DFT results

Q: What does rev-vdW-DF2 give for CH3CHOH on the DMBD-covered Ru(0001) surface (1.3 DMBD nm⁻²) (1.59 nm² cell, dmbd: 2,3-dimethylbutadiene)?
A: The length of the O–H bond in the adsorbed state is 0.98 Å.